Computed values

[r2SCAN meta-GGA] MgPtTeO6 (P-31c): centroid of the Mg-projected phonon DOS = 261 cm-1, centroid of the Pt-projected phonon DOS = 208 cm-1, centroid of the Te-projected phonon DOS = 256 cm-1, centroid of the O-projected phonon DOS = 498 cm-1
[r2SCAN meta-GGA] CsNi(CN)₂Br (I4/mmm): centroid of the Cs-projected phonon DOS = 46 cm-1, centroid of the Ni-projected phonon DOS = 225 cm-1, centroid of the C-projected phonon DOS = 714 cm-1, centroid of the N-projected phonon DOS = 574 cm-1, centroid of the Br-projected phonon DOS = 93 cm-1
[r2SCAN meta-GGA] ZnIrTeO6 (P-31c): average phonon frequency = 374 cm-1, Θ_D from the first moment of the phonon DOS = 718 K, maximum phonon gap = 50 cm-1, vibrational energy at 0 K = 69.6 meV per atom, constant-volume specific heat capacity at 298 K = 0.348 J g⁻¹ K⁻¹
[r2SCAN meta-GGA] La₂AgCuO₂Te₂ (P4̄m2): centroid of the Ag-projected phonon DOS = 78 cm-1, centroid of the La-projected phonon DOS = 126 cm-1, centroid of the Cu-projected phonon DOS = 64 cm-1, centroid of the O-projected phonon DOS = 344 cm-1, centroid of the Te-projected phonon DOS = 103 cm-1
[r²SCAN+U] Ba₂FeInO₅ (Imma): centroid of the Ba-projected phonon DOS = 103 cm-1, centroid of the Fe-projected phonon DOS = 285 cm-1, centroid of the In-projected phonon DOS = 174 cm-1, centroid of the O-projected phonon DOS = 352 cm-1
[r²SCAN+rVV10] In(SeO₃)Cl (Pbca): centroid of the In-projected phonon DOS = 154 cm-1, centroid of the Se-projected phonon DOS = 263 cm-1, centroid of the Cl-projected phonon DOS = 178 cm-1, centroid of the O-projected phonon DOS = 429 cm-1
[r2SCAN meta-GGA] Sc₃Cu₄Si₄ (Immm): centroid of the Sc-projected phonon DOS = 213 cm-1, centroid of the Cu-projected phonon DOS = 163 cm-1, centroid of the Si-projected phonon DOS = 307 cm-1
[r2SCAN meta-GGA] MnFe₃Te₄ (Cm): average phonon frequency = 134 cm-1, Θ_D from the first moment of the phonon DOS = 257 K, maximum phonon gap = 30 cm-1, vibrational energy at 0 K = 24.9 meV per atom, constant-volume specific heat capacity at 298 K = 0.261 J g⁻¹ K⁻¹